r2SCAN+rVV10 predicts that the reaction Zn-O + CH3OH → Zn-OCH3 + H-O of one molecule with one Zn-O bond in amorphous Zn2SiO4 (at one 1.97 Å bond picked as typical, with the attacked Zn bonded to 4 O, and the leaving O to 1 Si and 2 Zn at angles of 117° and 130° to the bond, in the product) (remark: a learned potential made the glass; other bonds change too) has a Bader charge of the attacked Zn of 1.36 e, a Bader charge of the leaving O of -1.45 e, a Bader charge of the molecule's O of -1.22 e and a Bader charge of the transferred H of 0.66 e. r2SCAN+rVV10 predicts that the reaction Zn-O + CH3OH → Zn-OCH3 + H-O of one molecule with one Zn-O bond in vitreous InGaZnO4 (at one 2.01 Å bond picked as typical, with the attacked Zn bonded to 4 O, and the leaving O to 2 Zn and 2 In at angles of 107°, 118° and 127° to the bond, before the molecule comes) (remark: a learned potential made the glass) has a Bader charge of the attacked Zn of 1.27 e and a Bader charge of the leaving O of -1.28 e.